DFT results

When the Co interstitial in Al7BN8 (Cm) (an ordered alloy) is calculated with HSE, the nearest-neighbour Co–N distance, charge state +3 is 1.97 Å, the nearest-neighbour Co–N distance, charge state +2 is 1.92 Å, the nearest-neighbour Co–B distance, charge state +1 is 1.86 Å, the nearest-neighbour Co–B distance, charge state 0 is 1.77 Å and the nearest-neighbour Co–B distance, charge state -1 is 1.77 Å.